Computed values

Q: What does r2SCAN meta-GGA give for BaSr<sub>3</sub>Si<sub>8</sub> in R32, No. 155?
A: The formation energy from the elements is -0.42 eV per atom.